Compound	Symmetry	System	Method	Remark	Result
AlI adsorbed on Al/Rh-terminated RhAl(110) precovered with 7.9 P per nm²	-	1.01 nm² cell	rev-vdW-DF2	the surface itself rearranges; the layer rearranges into a lower form than its reference; the search may have missed a lower arrangement of the layer	Bader net charge Q_ads 1.27 e; Δφ on adsorption 0.24 eV; highest harmonic vibrational frequency of the adsorbate 372 1/cm
amorphous In-Ga-Zn oxide (In:Ga:Zn = 1:3:6)	-	H on metal at interstitial H (charge -1)	r2SCAN	such values missed their lab check, which had only other elements; a learned potential made the glass; some sites include a lasting rearrangement of the glass; most sites probably have a lower form	site-averaged ²H NMR quadrupolar coupling magnitude C_Q (32 sites) 0.059 MHz; lowest absolute value of C_Q(²H) across 32 sites 0.037 MHz; highest absolute value of C_Q(²H) across 32 sites 0.077 MHz; 1σ variation over 32 sites in the unsigned ²H NMR quadrupolar coupling C_Q 0.013 MHz; average absolute quadrupolar coupling constant C_Q of H-2, 6 sites bonded to 1 Ga and 1 Zn 0.060 MHz; average absolute quadrupolar coupling constant C_Q of H-2, 4 sites bonded to 1 In and 1 Zn 0.066 MHz
amorphous Ga-Zn mixed oxide with a molar Ga-to-Zn ratio of 2:1	-	O atom (bonded to 4 Ga; 2.86 Å from the defect) at an O vacancy holding one H (charge -1; as H on metal; the missing O was bonded to 2 Ga and 1 Zn; nearest metals Ga at 1.8 Å, Ga at 1.9 Å, Ga at 3.1 Å, Ga at 3.1 Å and Zn at 3.3 Å)	r2SCAN	such values missed their lab check; a learned potential made the glass; metals trap two of the electrons	¹⁷O quadrupolar coupling constant C_Q -1.92 MHz; EFG tensor asymmetry 0.59
the aqueous oxidation of the Si-H bond of Si(SiH3)3-H (a cluster model of silicon) by H2O2	-	2 further explicit waters, etchant at 1 mol/L, an alternative to the lowest path found, one-step oxidation	ωB97M-V/SMD//B3LYP-D4	this method missed its lab check; a closed shell was kept, though an open one is lower; probably too high, as this functional overestimates saddles with a long O-O bond	Gibbs free energy barrier at 25 °C (largest rise from the reactants or any preceding minimum) 177.2 kJ mol⁻¹
tetragonal P42/nmc ZrO2 with Sc substituting 12.5% of the cation sites and charge-compensating vacancies on 3.12% of the O sites	-	clamped to the polar phase's (111) plane at +2% biaxial strain, in its own lowest orientation, one quasi-random Zr28Sc4O62 cell	r²SCAN+rVV10	this method missed its lab check; the tetragonal cell is distorted, and is tetragonal only on average	excess energy over the monoclinic thin film -29.7 meV per formula unit
α-Al2O3	R-3c	F on O's site next to Zn on Al's site, charge -1, spin 1/2, about C1 symmetry, nucleus: Al with 5 O at 1.83 to 2.00 Å, 3.27 Å from the atom with the most spin	r²SCAN on HSE06 geometries	this charge is never the stable one	Voronoi atomic spin population ρ 0.176 electrons
V_N–2F complex near the interface of SiO2 on the polar GaN faces	-	1.3 Å into the GaN from interface 1, the Ga face, (0001), of GaN against SiO2	HISS	one site in one model; the same calculation in HSE06 missed its lab check	thermodynamic charge transition level ε(+1/-1) referenced to the GaN valence band maximum 3.23 eV
H_i in a-In-Sn-Zn-O (In:Sn:Zn = 4:1:1)	-	Fermi level at the conduction band minimum, against ½H2	r2SCAN	a learned potential made the glass; not checked against measurements	standard deviation over samples of the formation energy at the most stable site, charge +1 0.10 eV; standard deviation σ over samples of the formation energy E_f(q = -1) at each sample's most stable site, with q = -1 limited to hydride geometries 0.19 eV
cubic GaP (gallium phosphide)	F-43m, #216	substitutional As on the Ga site at a perfect screw dislocation, Burgers vector 1/2⟨110⟩, line along ⟨110⟩, core structure: glide set, reconstructed with a double period, one defect per 15.4 Å of line	dielectric-dependent r²SCAN hybrid on r²SCAN geometries	the same calculation in r2SCAN missed its lab check in Si	binding energy to the dislocation (positive = attractive) for a mid-gap Fermi level, charge state 0 at the core and +1 in the bulk 1.53 eV
otherwise bare Si(001)-2×1 surface with a full top layer of As atoms	-	neutral Bi atom on Si's site, 2.36 nm² cell	HSE06-D3(BJ)//r²SCAN+rVV10	r2SCAN+rVV10 missed its lab check; includes a rearrangement of the surface; its electronic state is in doubt	segregation energy from layer 9 to layer 3 (beneath a dimer row), negative if favorable 0.39 eV
CoSi	P213	free-standing 0.76 nm thick (111) film, 12 atomic layers, unlike faces with the top one Co-terminated and cut 0.71 Å above the next Si layer, with 3 N atoms/nm² adsorbed in an ordered layer on the top face, 300 K, current along [10-1]	RPBE on rescaled r²SCAN geometries	not checked against measurements; functionals differ widely on its moments	Sharvin conductance per unit width with EF shifted by -0.2 eV 1.56 G₀/nm; Sharvin conductance per unit width with EF shifted by -0.1 eV 2.01 G₀/nm; Sharvin conductance per unit width with EF shifted by +0.1 eV 2.67 G₀/nm; Sharvin conductance per unit width with EF shifted by +0.2 eV 2.13 G₀/nm
wurtzite GaN	P63mc	Mn on Ga's site next to interstitial Li, charge +1, spin 2, about C1 symmetry, nucleus: Ga with 4 N at 1.93 to 1.99 Å, 3.06 Å from the atom with the most spin	HSE06	the isotropic part lacks core polarization	A_iso(⁶⁹Ga) 15.2 MHz; Ga-69 dipolar hyperfine constant A_dip (A∥ = A_iso + 2A_dip) 1.06 MHz
nitrided SiO2 on the polar faces of 4H-SiC	-	Si atom (bonded to 3 O at 1.61 to 1.63 Å and 1 Si at 2.36 Å; 1.4 Å from the defect's centre; 3.5 Å into the amorphous SiO2 from the interface at the C face (000-1) of 4H-SiC) at an O vacancy (charge 0; 3.4 Å into the amorphous SiO2 from the interface at the C face (000-1) of 4H-SiC) in a stack	PBEsol ΔSCF on HSE06 geometries	atoms' shifts narrowly missed their lab check; one small model of the interface; the frozen core made Si's shifts 12% too large in test molecules	Si 2p core-level shift (CLS) referenced to the same atom in the defect-free cell -0.49 eV; initial-state contribution to the Si 2p core-level shift relative to the same atom without the defect -0.10 eV; final-state contribution to the Si 2p core-level shift relative to the same atom without the defect -0.39 eV
near-surface F out-diffusion in tetragonal MoSi2(112) (Si-terminated)	-	the most weakly bound atom of an adsorbed layer of 4.8 F atoms/nm² (4 per cell), with the others left on the surface, from its most stable site up to 2.15 Å deep to that on the surface	RPBE on rescaled rev-vdW-DF2 geometries	not checked against measurements; a host atom moved far off its site; the highest saddle may be that of a move along the surface; the saddle leads to a state with a displaced host atom	overall energy barrier without zero-point correction 0.94 eV
pristine Cu(100)	-	one impact of a neutral 50 eV Ar atom, incident along the normal, on a line that passes 0.95 Å from Cu at the top and 1.75 Å from Cu at the top, slab at 0 K, at the moment of the greatest force on the projectile	r²SCAN+rVV10 on r²SCAN geometries	not checked against measurements; one trajectory, not a mean	potential energy V (zero for the slab at rest with the projectile far away) 19.58 eV
CH2NH* → CHNH* + H* on D0₂₃-ZrAl3(110), Al-terminated	-	-	harmonic transition-state theory on r²SCAN+rVV10//rev-vdW-DF2	the same calculation in rev-vdW-DF2 missed its lab check on barriers	log₁₀ of the forward rate constant kf (s⁻¹) at 200 °C 5.9; log₁₀ of the forward rate constant kf (s⁻¹) at 300 °C 7.2; log₁₀ of the forward rate constant kf (s⁻¹) at 400 °C 8.1; log10 of the reverse rate coefficient in s⁻¹ per surface site at 300 °C, for unit coverages of the reacting species 6.7; log10 of the fraction of gas-phase collisions with the surface that lead to reaction at 300 °C 0.0
N substituting for O near the SiO2/Al0.25Ga0.75N interfaces on both polar faces	-	5.6 Å into the amorphous SiO2 from interface 1, the metal face, (0001), of Al0.25Ga0.75N against SiO2, at a site bonded to 2 Si	HSE06	one site in one model; this method missed its lab check	isotropic N-14 hyperfine coupling constant of the atom with the largest spin density, charge state 0 29.9 MHz
freestanding (0001)-oriented film of wurtzite GaN (P63mc, 7 cation layers thick)	-	2×2 cell, with 3 × (OH⁻ added on the positive face and H⁺ added on the negative face), doped with 1 Y for Ga per 35 Å² cell, dopants in the outermost cation layer at the polarization's positive face	PBEsol on r²SCAN+rVV10 geometries	not checked against measurements	solution energy (taking up rock-salt YN and giving off wurtzite GaN) -1.414 eV per Y
clean aluminum (111) surface	-	ordered monolayer of the carboxylic acid C12H24O2 (R-COOH → RCOO* + ½ H2, R = undecyl), 4.84 molecules per nm², 1 per cell	rev-vdW-DF2	-	count of tail torsion angles in the gauche state 0 per cell; average number of bonds to the surface 2 per molecule; mean molecule–substrate oxygen–aluminum bond distance 1.92 Å
MgCp2 adsorbed on α-cristobalite SiO2(101) with 4.9 F per nm²	-	coverage 0.61 per nm², intact	RPBE-D3//r²SCAN+rVV10	not checked against measurements	adsorption energy, negative when adsorption is favourable -0.39 eV
B/Y co-doped rocksalt AlN with 4.17% B and 4.17% Y on the cation sites	-	stress-free, one quasi-random Al44B2Y2N48 cell	r2SCAN	the same calculation in r2SCAN+rVV10 missed its lab check	energy referenced to the wurtzite polymorph 389.5 meV per formula unit
a bilayer of HfSSe (Se-Hf-S from the bottom) on HfSSe (S-Hf-Se from the bottom) in AbC CaB stacking	-	sites lettered from the bottom, anions in capitals	HSE06-D3(BJ) on r²SCAN+rVV10 geometries	not checked against measurements; sensitive to the layer spacing, which this method didn't relax	energy difference ΔE from the AbC AbC configuration 132.60 meV per unit cell
hydroxylated monoclinic HfO2(001), with 7.6 bridging OH per nm²	-	surface Hf atom (bonded to 6 O, and to O of the adsorbate; 1.1 Å below the adsorbate-free surface's top heavy atom) beside intact adsorbed acetylacetone (enol), coverage 0.95 per nm²	r²SCAN+rVV10	at best metastable, as a reacted form is lower	shortest Hf–O bond length 1.98 Å; max. Hf-O bond distance 2.28 Å; bond length between surface Hf and adsorbate O 2.29 Å
aqueous species AsO2(C2O4)(OH)²⁻	-	distorted tetrahedral, singlet, ligand bound by 1 carboxyl O; ligand, in any protonation state: oxalate	B3LYP-D4/C-PCM with no outer waters	-	O–H distance for the bond involving the most positive hydrogen atom 0.974 Å; zero-point energy correction 117.7 kJ mol⁻¹; ligancy of As 4